First-principles data

SrMo6Se6 in P-3
functional: HSE06
theoretical band gap: 0.34 eV

AlGe4N5 in Cmc21
functional: r²SCAN
theoretical band gap: 1.65 eV

Rb3CoO2 in Pnma
functional: HSE06
theoretical band gap: 2.73 eV

tetragonal Cd2PF in I41/amd, No. 141
functional: r2SCAN+rVV10
theoretical band gap: 0.00 eV

orthorhombic LaFeSnO5 in P212121, No. 19
functional: r2SCAN+U+rVV10
theoretical band gap: 2.89 eV

Na4IrO4 in I4/m
functional: r²SCAN
theoretical band gap: 1.06 eV

monoclinic K3AlGe2Ta4O17 in C2/m, No. 12
functional: r²SCAN
theoretical band gap: 2.97 eV

trigonal MgTiWO6 in P3, No. 143
functional: r²SCAN
theoretical band gap: 3.13 eV

tetragonal SF2 in P42/mnm, No. 136
functional: HSE06
theoretical band gap: 2.48 eV

monoclinic Bi2Mg8Te5 in C2, No. 5
functional: r2SCAN+rVV10
theoretical band gap: 2.07 eV

tetragonal CaY3Co4C4 in P-42m, No. 111
functional: r²SCAN
theoretical band gap: 0.00 eV

tetragonal Co2Sn2Ge in P-4c2, No. 116
functional: r²SCAN
theoretical band gap: 0.00 eV